Simulation summary

Within DFT (r2SCAN), a Ga atom (bonded to 4 O at 1.82 to 1.87 Å) in amorphous In-Ga-Zn oxide (In:Ga:Zn = 2:1:3) (defect-free, quenched sample 3) (remark: such values missed their lab check; a learned potential made the glass) is found to have a ⁷¹Ga quadrupolar coupling constant C_Q of -14.0 MHz and an EFG tensor asymmetry of 0.69.

Within HISS, the H(i) defect in magnesium oxide (MgO) (Fm-3m) (net spin 1 μB at charge 0 and 0 μB at charge -1) (remark: one charge is never the lowest (negative U); such values missed their lab check) is found to have a vertical luminescence energy for conduction-band electron capture, initial defect charge 0 of 0.76 eV, an optical ionization energy (vertical) for electron detrapping from charge -1 of 5.11 eV, a photon energy of vertical emission on hole capture at charge -1, if radiative of 2.70 eV and a vertical photoionisation energy for hole release from charge state 0 of 7.05 eV.

monoclinic (P21/c) Hf0.5Zr0.5O2 with Ti on 12.5% of the cation sites (clamped to the polar phase's (001) plane at +2% biaxial strain, in its own lowest orientation, one quasi-random Hf14Zr14Ti4O64 cell) was studied in DFT-PBEsol (remark: not checked against measurements), where its energy difference from the polar Pca2_1 film, E − E_film(Pca2_1) equals -84.2 meV per formula unit.

An O atom (bonded to 2 Ga and 2 Zn at 1.84 to 2.48 Å) in Ga-Zn-O in the amorphous phase (Ga:Zn at. ratio 1:5) (defect-free, quenched sample 3) was studied in DFT (r2SCAN) (remark: such values missed their lab check; a learned potential made the glass; the sign means little, as η is near 1), where its NQCC C_Q for ¹⁷O equals 4.00 MHz and its EFG tensor asymmetry equals 0.94.

Within DFT (r2SCAN), Ga on In's site next to Hf on In's site in bixbyite In2O3 (Ia-3) (charge +1, on the In site with 6 O at 2.18 Å and the In site with 6 O at 2.13 to 2.23 Å) is found to have a Bader effective charge of an individual O atom at a distance of 3.1 Å from the defect center of -1.29 e, a Bader effective charge of an individual O atom at a distance of 3.6 Å from the defect center of -1.28 e, a mean Bader charge on 2 O atoms at 3.7 Å from the defect centre of -1.30 e, a Bader effective charge of an individual In atom at a distance of 3.8 Å from the defect center of 1.93 e, a mean Bader charge on 2 O atoms at 3.9 Å from the defect centre of -1.31 e and a Bader effective charge of an individual In atom at a distance of 3.9 Å from the defect center of 1.95 e.

Within DFT (r2SCAN), a H(i)-H(i) pair in rhombohedral perovskite LaAlO3 (charge +2, Ci symmetry) is found to have a length of the 2nd shortest H–O bond at the defect center of 0.976 Å, a H···O distance from the other of the defect's two H atoms to the nearest acceptor it faces of 1.83 Å, a shortest H–O bond length at the defect of 0.976 Å, a H···O distance from one of the defect's two H atoms to the nearest acceptor it faces of 1.827 Å and a net spin magnetic moment of 0 Bohr magnetons.

SiH3(NiPr2) on the fully Si–H terminated Si(110) surface (coverage 0.80 per nm², intact) was studied in r2SCAN+rVV10 (remark: not checked against measurements), where its energy of adsorption, negative when adsorption is favorable equals -0.44 eV.

Within RPBE//rev-vdW-DF2, the reaction Ru(EtCp)(dmpd)* + O* → Ru(CH3C(CH2)CHC(CH2)CH2)(EtCp)* + OH* on Ru(10-15) precovered with 5.9 O per nm² (1.69 nm² cell, dmpd: 2,4-dimethylpentadienyl) (remark: the barrier may be far too high, as the path may not begin at the reactant's lowest pose; the layer rearranges into a higher form than its reference, and a lower one may exist; the search may have missed a lower arrangement of the layer; the clean surface's cell may differ in width) is found to have an ETS(covered) − ETS(clean), both relative to the gas phase of 2.21 eV.